Simulation summary

Crystal; Space group; Case; Theory; Remark; Result
fergusonite yttrium niobate; -; lead-for-niobium substitution, 1 out of 4; DFT (r2SCAN); -; "total spin moment ms of the cell 1 μ_B; largest atomic spin magnetic moment 0.190 μ_B"
CaAg₈Zn₄; C2/m, no. 12; -; hybrid DFT (HSE06); -; DOS near EF (about ±0.4 eV) 0.299 states/eV per atom
Sc₆Si₂Te₃Se; P1̄, no. 2; neutral selenium on the tellurium site (site 1 of 2), supercell of 36 atoms; DFT (r2SCAN); -; "mean outward relaxation of the nearest neighbours around the defect -0.117 Å; max. displacement of host atoms 0.137 Å"
WPd₃(100) surface; Pmmn, no. 59; thickness t = 9.0 Å; hybrid DFT (HSE06); doubtful: it includes the strain energy of another functional's geometry; surface energy per unit area 2.04 J/m²
ordered In₀.₂₅Al₀.₇₅P; P4̄m2, no. 115; tin-for-aluminum substitution (site 1 of 2), 1 out of 12; DFT (r2SCAN); -; "lattice parameter along the a axis 3.974 Å; c-axis lattice parameter 11.18 Å; average nearest-neighbor distance at the 4-coordinate dopant site 2.568 Å; ΔV_atom/V_atom 1.506 %"
ScPtCuSn; F-43m; -; DFT (LDA); -; DOS near EF (about ±0.4 eV) 0.365 states/eV per atom
Pb4ZnCdSn2Te8; I4/mmm; -; vdW-DF-cx; doubtful: the cell and its end members may not have kept one structure; E_mix (ref. Pb₂CdSnTe₄ and Pb₂ZnSnTe₄, both P4/mmm) -0.737 meV/atom
K₃Ta₂BiO₉; P3̄m1, no. 164; tungsten-for-tantalum substitution, 1 out of 4; LAK; -; "total spin moment ms of the cell 1 μ_B; largest atomic spin magnetic moment 0.183 μ_B"
Zr₂VAl₃; R3̄m, no. 166; neutral vanadium monovacancy, supercell of 24 atoms; DFT (PBEsol); -; DOS near EF (about ±0.4 eV) 0.893 states/eV per atom
TiRu₄Ge₃; I4/mmm, no. 139; -; DFT (PBEsol); -; "elastic tensor component C33 419.1 GPa; elastic tensor component C44 52.28 GPa; νH 0.347; isotropic aggregate VP 5.861 km/s; polycrystalline shear wave velocity 2.838 km/s; θD^el 398.4 K"
BaLaCuS₂Se; Cmcm, no. 63; phosphorus-for-selenium substitution, 1 out of 6; DD-PBE0; -; "calculated largest eigenvalue gap in the neighborhood of the Fermi level 1.165 eV; total spin moment ms of the cell 1 μ_B; largest atomic spin magnetic moment 0.252 μ_B"
Ga₄SiO₈; C2/m, no. 12; -; DFT (PBEsol); -; V/N 10.5 A^3/atom
CaRh2Ge2; P4/nmm; neutral Rh vacancy (4-fold site), 30-atom cell; DFT (r2SCAN); -; DOS near EF (about ±0.4 eV) 0.447 states/eV per atom
NbPt₂; Immm, no. 71; nickel-for-platinum substitution, 1 out of 18; optPBE-vdW; -; ΔE_sub 0.66 eV
HfPd2Au; P4/mmm; (110) surface, 12.1 Å film; DFT (r2SCAN); -; surface energy per unit area 1.39 J/m²
Sr2Pd3ZnGa4; P-4m2; -; DFT (LDA); -; DOS near EF (about ±0.4 eV) 0.513 states/eV per atom